Computed values

Q: What does r2SCAN+rVV10 give for Fm-3m Pd(100) on Cmcm NbB(111)?
A: The work of separation is 4.81 J/m², the shortest distance across is 2.07 Å and the contact potential is 0.94 eV.

Q: What does r2SCAN+rVV10 with HSE06 band edges give for R-3m YOF(0001) on P4/nmm SmSF(001) (remark: 4f levels left out)?
A: The valence offset (film less substrate) is -1.82 eV and the conduction offset (film less substrate) is 2.81 eV.

Q: What does r2SCAN+rVV10 give for Pb$_{3}$O$_{4}$(100) [Pbam] covered by MgGeN$_{2}$(100) [Pna2$_{1}$]?
A: The work of separation is 1.31 J/m², the shortest distance across is 1.80 Å and the interface dipole is 0.62 eV.

Task: estimate the r²SCAN result for the IrSn/Ge(001) contact.
Answer: interface energy 0.65 J/m²